Simulation summary

According to r²SCAN+D4, Sr2Au4ZnAgAl4 (C2/m) (at 0.5 GPa) has a density of states N(E) averaged over approximately EF ± 0.4 eV of 0.300 states/eV per atom.
According to GGA-PBEsol, In3AlGa2P6 (C2/m, #12) has a density of states N(E) averaged over approximately EF ± 0.4 eV of 0.480 states/eV per atom, a Voigt–Reuss–Hill shear modulus of 30.00 GPa, a modulus of elasticity (Hill average) of 81.16 GPa, a max. Γ phonon freq. (computed cell) of 286.2 cm-1, a νH of 0.353 and a longitudinal wave speed cL in a polycrystal of 5.002 km s⁻¹.
At the r²SCAN level, Ca2Co4B4ON (Cmmm, #65) (+1.2% strain applied along the [100] axis) shows a density of states N(E) averaged over approximately EF ± 0.4 eV of 0.512 states/eV per atom, a strain energy of 1.466 meV atom⁻¹ and an applied uniaxial stress (σ > 0 for tension) of 3.664 GPa.
At the r²SCAN level, HfAsBi (P4/nmm) (remark: doubtful) shows a density of states N(E) averaged over approximately EF ± 0.4 eV of 0.168 states/eV per atom.